First-principles data

InGaZnO4 with an amorphous structure, O atom (neighbours Ga at 1.85 Å (which has 5 O), In at 2.08 Å (4 O), In at 2.10 Å (6 O); 3.79 Å from the defect) at an O vacancy (charge 0; the missing O was bonded to 3 In and 1 Ga; nearest metals In at 1.9 Å, In at 2.0 Å, In at 2.5 Å, Ga at 2.5 Å and Ga at 2.9 Å) | LAK with a full core hole on r²SCAN geometries (remark: such values missed their lab check; a learned potential made the glass) | defect-induced shift of the same atom's O K-edge onset 0.14 eV | centre-of-gravity shift of the O K-edge absorption spectrum with respect to the same atom in the defect-free cell 0.12 eV